When Ca3AsBrCl2 (P4/mmm, tetragonal) (lattice parameters set to Ca3SbBrCl2 values) is calculated with GAM (remark: without LO-TO splitting), the highest phonon wavenumber at q = 0 (without LO–TO splitting) is 174 cm⁻¹.
We ran MACE-MPA-0+D3(BJ) (machine-learned potential) on Ca3Sb2S4Te2 (R-3m, rhombohedral) (biaxially strained by -1.5% in the (0001) plane) (remark: without LO-TO splitting) and found that its highest phonon wavenumber at q = 0 (without LO–TO splitting) is 303 cm⁻¹.